Calculated properties

Calculations on C5 Si1 [P-3m1] with DFT-PBEsol yield a calculated E_gap of 0.51 eV.
Calculations on Bi5 Sb1 Se4 Te5 [Cm] (+2.4% (001) biaxial strain) with HSE06@PBE (remark: doubtful: the gap is so narrow that the bands may be crossed or inverted) yield a calculated E_gap of 0.14 eV.
Calculations on potassium selenide (K2Se) [P63/mmc] with HSE06@PBE yield a calculated E_gap of 2.97 eV.
Calculations on B1 Ga2 N4 Y1 [P3m1] (keeping the ScGa2BN4 lattice) with GW (G0W0 from PBE) yield a calculated E_gap of 2.75 eV.
Calculations on Al1 Ga1 P1 Sb1 [Pmm2] with hybrid DFT (HSE06) (remark: doubtful: the step to a band edge, which was taken from another method's bands, may not hold here) yield a calculated E_gap of 0.94 eV.
With hybrid DFT (HSE06), we obtain for Si5 Sn1 [Amm2] (keeping the GeSi5 lattice) a calculated E_gap of 0.00 eV.
With hybrid DFT (HSE06), we obtain for H12CuGeN2O6 [P-1] (on the lattice of H12CuSnN2O6) a calculated E_gap of 3.97 eV.
With GW (G0W0 from PBE), we obtain for cubic strontium zirconate a calculated E_gap of 4.88 eV.